DFT results

VW4Sn (Amm2) by DFT-LDA (remark: doubtful: it includes the strain energy of another functional's geometry) => ΔE_mix vs. Cmmm V5Sn and Cmmm W5Sn 22.30 meV/atom